With DFT-r2SCAN, we obtain for NaInTe2 in I-42d an electron band mass of 0.24 m0. With DFT-r2SCAN, we obtain for Li4Sn2Se3STe2 in P1 an electron band mass of 0.57 m0. Calculations on GaBNAs in Amm2 with vdW-DF yield an electron band mass of 0.62 m0. With TPSS, we obtain for CsClF in I4/mmm an electron band mass of 2.65 m0. With DFT-r2SCAN, we obtain for MgCdZn2Te3Se in Cm an electron band mass of 0.14 m0. Calculations on SrCd2F6 in P-31m with WC yield an electron band mass of 0.54 m0. Calculations on ZnGeN2 in R-3m with DFT-HSE06 yield an electron band mass of 0.33 m0. Calculations on Mg3ZnHg2O6 in Pm with DFT-r2SCAN (remark: doubtful) yield an electron band mass of 0.39 m0. With DFT-r2SCAN, we obtain for HfTi2SnC4 in P3m1 (remark: doubtful) an electron band mass of 0.53 m0. Calculations on Al6SbAs5 in Cm with DFT-HSE06 (remark: doubtful) yield an electron band mass of 0.21 m0. With r2SCAN+D3(BJ), we obtain for LiBaAlBi2 in I-4m2 (remark: doubtful: the gap is so narrow that the bands may be inverted) an electron band mass of 0.04 m0. With DFT-PBEsol, we obtain for Sr3TaN3 in Cmcm an electron band mass of 0.73 m0.